tetragonal inverse spinel Zn2GeO4
functional: r²SCAN
electron density-of-states effective mass: 0.27 m_0
electron effective mass in the lightest direction: 0.27 m_0
effective electron mass m_n* in the direction of largest mass: 0.28 m_0
vertical energy gap from the conduction band edge to the next band up: 2.98 eV
hole DOS mass: 6.99 m_0
smallest principal effective mass of holes: 1.48 m_0